First-principles data

BLYP predicts that CuRu (P-6m2) (remark: doubtful: it includes the strain energy of another functional's geometry) has a formation energy from the elements of 0.34 eV atom⁻¹.

PET-OMat-S (machine-learned potential) predicts that ZnRh2Ba (R-3m) has a second-order elastic constant C44 of 6.76 GPa and a Poisson's ratio (Voigt–Reuss–Hill average) of 0.346.

hybrid DFT (HSE06) predicts that a (110)-oriented PdNbTi2 surface (P4/mmm) (4.5 Å film) (remark: doubtful: it includes the strain energy of another functional's geometry) has a γ_surf of 2.08 J m⁻².

r2SCAN+SOC gives neutral interstitial B (B_i) in InAu5Ge (P4/mmm) (28-atom cell) a density of electronic states g(E) within roughly 0.4 eV on either side of the Fermi level of 0.310 states/eV per atom.

DFT (PBEsol) gives NiFe4Mn (Amm2) a formation energy from the elements of 0.09 eV atom⁻¹.

DFT (r2SCAN) predicts that substitutional Ag on the Cd site (Ag_Cd) in ordered CdSn0.5Si0.5As2 (I-42m) (1 in 8) has a density of electronic states g(E) within roughly 0.4 eV on either side of the Fermi level of 0.192 states/eV per atom.

PET-OMat-S (machine-learned potential) predicts that a neutral H interstitial in Zr7C2N5 (C2/m) (42-atom cell, from the pure elements) has an energy of formation of 0.97 eV.

DFT (PBEsol) predicts that NiCo3Rh2 (C2/m) has a density of electronic states g(E) within roughly 0.4 eV on either side of the Fermi level of 1.367 states/eV per atom, a spin polarisation near the Fermi level of -20.82 %, a Hill-averaged shear modulus GH of 120.8 GPa, an isotropic Young's modulus in the Voigt–Reuss–Hill (VRH) scheme of 309.9 GPa, a maximum atom-resolved spin moment of 1.816 μB and a Poisson's ratio (Voigt–Reuss–Hill average) of 0.283.

PBEsol+U predicts that SmCsS2 (P6_3/mmc) has a density of electronic states g(E) within roughly 0.4 eV on either side of the Fermi level of 0.922 states/eV per atom, a spin polarisation near the Fermi level of 59.19 % and a maximum atom-resolved spin moment of 5.241 μB.

hybrid DFT (HSE06) gives a neutral Hf vacancy defect (Vac_Hf) (site 3 of 3) in NbTa3Hf3C7 (P1) (28-atom cell) a density of electronic states g(E) within roughly 0.4 eV on either side of the Fermi level of 0.175 states/eV per atom.

DFT (PBEsol) gives a (10-10)-oriented platinum monoboride surface (P-3m1) (8.0 Å film) a density of electronic states g(E) within roughly 0.2 eV on either side of the Fermi level of 0.376 states/eV per atom.

SevenNet-l3i5 (machine-learned potential) predicts that a (100)-oriented PtLaGe3 surface (I4mm) (9.0 Å film) has a γ_surf of 0.62 J m⁻².